{"formula": "monoclinic InGaZnO4 (IGZO)", "sg": "P2/m", "case": "vacancy on the Ga sublattice (VGa), Ga and Zn ordered in rows, charge -2, spin 1/2, about Cs symmetry, nucleus: O with 2 Ga at 1.91 Å and 1 Zn at 1.99 Å, 2.59 Å from the atom with the most spin, mean of 2 alike", "xc": "DD-PBE0 on HSE06 geometries", "remark": "this charge is never the stable one; a lower, rearranged state exists; the state is in doubt", "isotropic ¹⁷O hyperfine coupling a [MHz]": -7.19, "axial ¹⁷O hyperfine coupling b (A∥ = a + 2b) [MHz]": -6.92, "quadrupole coupling eQVzz/h of ¹⁷O [MHz]": 4.88, "net spin on the atom (in its Voronoi cell) [electrons]": 0.035}
{"formula": "the reaction Ti(CH3CH(CH3)O)(NH)* → Ti(CH3CH(CH3)O)* + NH* on N/Ti-terminated TiN(100)", "xc": "harmonic transition-state theory on r2SCAN+rVV10//rev-vdW-DF2", "remark": "the same calculation in rev-vdW-DF2 missed its lab check on barriers", "log10 of the forward rate constant in s⁻¹ (200 °C)": -16.6, "log10 of the forward rate constant in s⁻¹ (300 °C)": -11.3, "log10 of the forward rate constant in s⁻¹ (400 °C)": -7.6, "log10 of the backward rate constant in s⁻¹ (300 °C, per site at unit coverages)": 9.1}
{"formula": "amorphous In-Ga-Zn oxide (In:Ga:Zn = 1:1:4)", "case": "O atom (neighbours Zn at 1.95 Å (which has 4 O), Zn at 1.97 Å (3 O), Zn at 2.00 Å (4 O), In at 2.30 Å (5 O); 1.88 Å from the defect) at an O vacancy (charge +2; the missing O was bonded to 1 In and 3 Zn; nearest metals In at 2.0 Å, Zn at 2.4 Å, Zn at 2.4 Å, Zn at 2.5 Å and Zn at 3.1 Å), 1 eV broadening, energy scale calibrated to ZnO's measured peak", "xc": "r2SCAN with a full core hole", "remark": "not checked against measurements; a learned potential made the glass", "peak cross-section of the O K-edge absorption (1st of 4 peaks) [Mb]": 1.13, "peak cross-section of the O K-edge absorption (2nd of 4 peaks) [Mb]": 0.77, "peak cross-section of the O K-edge absorption (3rd of 4 peaks) [Mb]": 0.53, "peak cross-section of the O K-edge absorption (4th of 4 peaks) [Mb]": 0.52}
{"formula": "dissociative electron ionisation of an isolated RhH(CO) molecule into RhH⁺, neutral CO and 2 outgoing electrons", "xc": "CCSD(T)//ωB97X-D3(BJ)", "remark": "not checked against measurements; a large triples correction", "thermochemical threshold energy at 0 K [eV]": 10.52}
{"formula": "CH2CHC/NiSi2(111) (Si-terminated)", "xc": "r2SCAN+rVV10//rev-vdW-DF2", "remark": "the same calculation in rev-vdW-DF2 missed its lab check", "formation energy (against CH4(g) and H2(g)) [eV]": 3.98}
{"formula": "isolated slab with 3 metal-atom layers built from bulk Fm-3m HfO2 in the (111) orientation", "case": "adsorbates: none, symmetry: constrained", "xc": "HSE06 on r2SCAN+rVV10 geometries", "remark": "not checked against measurements; keeps its phase only while its symmetry is held; the k-mesh can miss a band edge", "electron affinity (from the bulk band edge, mean of both faces) [eV]": 2.45}
{"formula": "GaN(10-10) with all Ga on-top sites singly occupied by OH and all N on-top sites by H", "case": "band of the bend of OH bonded to Ga (6 modes per cell), cell area 1.0 nm²", "xc": "rev-vdW-DF2", "harmonic wavenumber (intensity-weighted mean) [cm-1]": 942}
{"formula": "skutterudite LaOs4P12", "case": "crystal structure from r2SCAN", "xc": "r2SCAN + Boltzmann transport with a constant mean free path", "remark": "this method missed its lab check", "ordinary weak-field Hall coefficient at 295 K (negative if electron-like) [×10⁻¹⁰ m³/C]": 8.98}
{"formula": "reaction Zn(OH)2(g) + e⁻ → Zn(OH)(g) + OH⁺(g) + 2e⁻", "xc": "CCSD(T)//ωB97X-D3(BJ)", "remark": "not checked against measurements", "thermochemical threshold energy at 0 K [eV]": 17.27}
{"formula": "gas-phase oxidative addition Rh(MeCp) + SiH2Cl2 → RhH(SiHCl2)(MeCp)", "xc": "ωB97X-D3(BJ)", "Si-H distance (broken bond, in the product) [Å]": 2.24, "Si-H Mayer bond order (broken bond, in the product)": 0.18, "Rh-Si distance (new bond in the product) [Å]": 2.19, "Rh-Si Mayer bond order (new bond in the product)": 0.96, "Rh-H distance (new bond in the product) [Å]": 1.57, "Rh-H Mayer bond order (new bond in the product)": 0.74}
{"formula": "CO adsorbed on bare Ir(111)", "case": "coverage 0.98 per nm², intact", "xc": "rev-vdW-DF2", "shortest bond from adsorbate C to surface Ir [Å]": 1.85}
{"formula": "Si dangling bond (backed by two O and one Ge) with added F near the interface of SiO2 on Ge(001)", "case": "a-SiO2 side of interface 2, d = 1.1 Å", "xc": "HSE06 hybrid DFT", "remark": "one site in one model", "net spin moment (charge state 0) [μB]": 0.00, "length of the F atom's shortest bond, to Si (charge state 0) [Å]": 1.583, "intrinsic atomic orbital (IAO) charge of the F atom (charge state 0) [e]": -0.53}
{"formula": "amorphous In-Zn oxide (In:Zn = 2:1)", "case": "O atom (bonded to 2 In and 1 Zn; 3.02 Å from the defect) at an O vacancy holding two H (charge 0; as two H on metals; the missing O was bonded to 4 In; nearest metals In at 2.1 Å, In at 2.2 Å, In at 2.7 Å, In at 3.0 Å and In at 3.5 Å)", "xc": "r2SCAN meta-GGA", "remark": "such values missed their lab check; a learned potential made the glass; the structure isn't a minimum in HSE06", "quadrupole coupling C_Q of ¹⁷O [MHz]": 5.01, "field-gradient asymmetry η": 0.78}
{"formula": "gaseous B(OH2)⁻", "case": "singlet, in loosely held pieces, anion of: aquaboron", "xc": "ωB97X-D3(BJ)", "Hirshfeld charge on the B atom [e]": -0.44}
{"formula": "2H-MoS2 (P63/mmc) doped on the S site to P/(P + S) = 6.25% (2.3×10²¹ cm⁻³)", "case": "bulk layered compound, periodic impurities in the neutral charge state, lattice vectors from r2SCAN+rVV10 before doping, SOC off", "xc": "LAK on r2SCAN+rVV10 geometries", "remark": "the same calculation in HSE06 missed its lab check", "computed change in the band gap (undoped host with as many holes in jellium) [eV]": 0.011, "optical effective mass (undoped host with as many holes in jellium) [m_e]": 0.978, "unscreened plasma energy (undoped host with as many holes in jellium) [eV]": 1.80}
{"formula": "amorphous In-Ga-Zn oxide (In:Ga:Zn = 1:3:2)", "case": "O atom (bonded to 2 Ga and 1 Zn; 2.84 Å from the defect) at interstitial H (charge +1; as a hydroxyl; nearest metals Zn at 2.2 Å, Zn at 2.4 Å, Ga at 2.4 Å, Zn at 2.5 Å and Zn at 2.5 Å)", "xc": "r2SCAN meta-GGA", "remark": "not checked against measurements; a learned potential made the glass; without the cell's charged background, about 0.2 eV higher per unit of positive charge; with the core hole its sign may differ", "initial-state O 1s binding-energy shift (relative to its element's mean in the defect-free film) [eV]": 0.26, "initial-state O 1s binding-energy shift (relative to the same atom without the defect) [eV]": -0.09}
{"formula": "bare monoclinic-phase ZrO2 (-111) substrate", "case": "surface Zr atom (bonded to 6 O, and to O of the adsorbate; 1.3 Å below the adsorbate-free surface's top heavy atom) beside intact adsorbed iPrOH, coverage 0.75 × 10¹⁴ cm⁻²", "xc": "HSE06 ΔSCF on r2SCAN+rVV10 geometries", "remark": "its lab check passed, but had no case like this; less sure for a transition metal in a compound", "core-level Zr 3d5/2 binding-energy shift (relative to the substrate's own line) [eV]": 0.06}
{"formula": "indium gallium oxide (amorphous, 2 In per 1 Ga)", "case": "O atom (bonded to 3 In and 1 Ga; 3.00 Å from the defect) at interstitial H (charge -1; as H on metal; nearest metals In at 1.8 Å, In at 2.2 Å, In at 2.5 Å, In at 3.0 Å and In at 3.2 Å)", "xc": "HSE06 on r2SCAN geometries", "remark": "such values missed their lab check; a learned potential made the glass; usually not the lowest form at this charge; includes a lasting rearrangement of the glass", "quadrupole coupling C_Q of ¹⁷O [MHz]": 2.41}
{"formula": "HfCl3⁻ formation through loss of neutral GeH3 in DEA to gaseous Hf(GeH3)Cl3", "xc": "B2GP-PLYP-D3(BJ)//ωB97X-D3(BJ)", "remark": "not checked against measurements", "thermochemical threshold energy at 0 K [eV]": 1.44}
{"formula": "aqueous conversion of [Zn(HO2)(H2O)5]⁺ (octahedral, singlet, ligand bound by 1 O, protonated at O) to [Zn(HO2)(H2O)4]⁺ (trigonal bipyramidal, singlet, ligand bound by 1 O, protonated at O)", "case": "balanced by liquid water; ligand, in any protonation state: peroxide", "xc": "ωB97M-V/SMD//B3LYP-D4 with no outer waters", "remark": "not checked against measurements", "standard Gibbs energy change at 25 °C [kJ/mol]": 0.5}
{"formula": "LaF3(0001) facet", "case": "reaction La(C2H5)* + F* + C2H6(g) → La(C2H5)2* + HF(g) at a top La atom (originally bonded to 9 F), 1.33 nm² surface cell", "xc": "HSE06-D3(BJ)//r2SCAN+rVV10", "remark": "not checked against measurements; a state may be metastable", "reaction energy of the ligand's uptake [eV]": 2.95}
{"formula": "clean ruthenium (0001) surface", "case": "reaction HfCp2Me2 → Hf(C5H5)Me2* + C5H5* (HfCp2Me2 = bis(cyclopentadienyl)dimethylhafnium), supercell area 1.01 nm², p_gas = 10 Pa", "xc": "transition-state theory on optB88-vdW//r2SCAN+rVV10", "remark": "r2SCAN+rVV10 missed its lab check on sticking probabilities; a higher saddle may lie on the way; crowded by its periodic images", "log10 of the net rate per site in s⁻¹, ignoring competing reactions (150 °C)": 4.1, "log10 of the net rate per site in s⁻¹, ignoring competing reactions (250 °C)": 4.1, "log10 of the net rate per site in s⁻¹, ignoring competing reactions (350 °C)": 4.1, "log10 of the net rate per site in s⁻¹, ignoring competing reactions (450 °C)": 4.0}
{"formula": "Ta5N6", "sg": "P63/mcm", "case": "Al on Ta's site, the lowest of the inequivalent sites", "xc": "optB86b-vdW on r2SCAN geometries", "remark": "not checked against measurements", "solution energy (against bulk Al and bulk Ta) [eV]": -0.57}
{"formula": "gas-phase negative ion formation via e⁻ + CFCl2 → CFCl + Cl⁻", "xc": "B2GP-PLYP-D3(BJ)//ωB97X-D3(BJ)", "remark": "not checked against measurements", "thermochemical threshold energy at 0 K [eV]": -0.95}
{"formula": "adsorbate-free Pt(111)", "case": "surface Pt atom (bonded to 9 Pt, and to Mo of the adsorbate; 0.1 Å below the adsorbate-free surface's top heavy atom) beside the adsorbed product of the step Mo(CO)6 → Mo(CO)5* + CO*, coverage 0.94 × 10¹⁴ cm⁻²", "xc": "r2SCAN on r2SCAN+rVV10 geometries", "remark": "the program warned about the relaxation's electronic state; the product may have lower forms", "Bader charge of Pt (ground state) [e]": -0.20, "Bader charge of Pt (with the core hole, counting its charge) [e]": -0.13}
{"formula": "tetragonal Mo5Si3 (pentamolybdenum trisilicide)", "sg": "I4/mcm", "case": "jump of one host Si atom into a neighboring Si vacancy, 2.45 Å hop between equivalent Si 4a sites, jump vector (0, 0, -0.5) in fractional coordinates", "xc": "r2SCAN + a wind-force scattering model", "remark": "this method missed its lab check; the calculated sign isn't robust; its sign is often wrong in transition metals", "electron-wind coefficient K, the wind's effective charge times the resistivity (negative if pushed along the electron flow) (current along the jump) [μΩ cm]": 6}
{"formula": "initially bare wurtzite ZnO(10-10), after replacing 3.0 O per nm² by S", "case": "1.34 nm² cell", "xc": "r2SCAN+rVV10", "shift of the vacuum level from the unmodified surface (against the potential deep in the slab) [eV]": 0.41}
{"formula": "indium zinc oxide (amorphous, 1 In per 3 Zn)", "case": "Zn atom (bonded to 4 O; 3.29 Å from the defect) at an O vacancy (charge +2; the missing O was bonded to 4 In; nearest metals In at 2.2 Å, In at 2.5 Å, In at 2.6 Å, In at 2.6 Å and Zn at 2.9 Å)", "xc": "r2SCAN meta-GGA", "remark": "not checked against measurements; a learned potential made the glass; without the cell's charged background, about 0.2 eV higher per unit of positive charge; with the core hole its sign may differ", "initial-state Zn 1s binding-energy shift (relative to its element's mean in the defect-free film) [eV]": 0.01, "initial-state Zn 1s binding-energy shift (relative to the same atom without the defect) [eV]": 0.17}
{"formula": "the gas-phase dissociative electron attachment e⁻ + dmap → (CH3)2NCH2CHCH3⁻ + O", "case": "parent molecule: 1-dimethylamino-2-propoxyl radical", "xc": "r2SCAN-D4//ωB97X-D3(BJ)", "remark": "not checked against measurements", "thermochemical threshold energy at 0 K [eV]": 4.25}
{"formula": "a-SiO2 with a low mass density", "case": "one N2 molecule, at the migration bottleneck of one glass model, centred 2.89 Å from the nearest atom before gas insertion, tightest contact 2.94 Å from guest N to host O", "xc": "r2SCAN on r2SCAN+rVV10 geometries", "remark": "not checked against measurements; the glass is a bond-switching model; the top is approximate, as no saddle converged", "barrier to permeation (highest point of the easiest path through the glass, relative to the free gas) [eV]": 0.05, "barrier to diffusion (highest point of the easiest path through the glass, relative to the lowest site) [eV]": 0.13}
{"formula": "clean tungsten (110) surface", "case": "tetraisopropoxohafnium adsorbed on a full inhibitor layer of acetic acid (bound by AcOH → C2H3O2* + ½ H2; 7.4 per nm²), less one molecule per cell,, supercell area 1.48 nm², p_gas = 10 Pa", "xc": "transition-state theory on rev-vdW-DF2//r2SCAN+rVV10", "remark": "not checked against measurements; with estimated vibrations", "log10 of the equilibrium fractional coverage by the intact molecule, ignoring reactions (250 °C)": -10.7}
{"formula": "amorphous InGaZnO_x (In/Ga/Zn molar ratio 5/1/3)", "case": "O atom (neighbours Ga at 1.82 Å (which has 4 O), Zn at 1.95 Å (5 O), Zn at 2.00 Å (4 O)), defect-free, melt-quenched sample 4, broadened by 1 eV, energy scale aligned to the experimental peak of ZnO", "xc": "r2SCAN with half a core hole", "remark": "such values missed their lab check; a learned potential made the glass", "onset of the O K-edge absorption (where the cross-section reaches 0.25 Mb) [eV]": 531.86, "centroid of the O K-edge absorption (over 528 to 548 eV) [eV]": 538.95, "peak energy of the O K-edge absorption (1st of 3 peaks) [eV]": 534.4, "peak energy of the O K-edge absorption (2nd of 3 peaks) [eV]": 537.7, "peak energy of the O K-edge absorption (3rd of 3 peaks) [eV]": 542.2}